First-principles data

Compound & Symmetry & Theory & Volumetric mass density [g/cm³] & Decomposition energy ΔEd (compound minus competing phases) [meV atom⁻¹] & Cohesive energy (E_coh) [eV/atom] & Electronic DOS g(EF) [per eV per atom] \\
\hline
ordered Ga0.25Al0.75 & Pm-3m, cubic & r2SCAN & 3.89 & 58 & 3.35 & 0.42 \\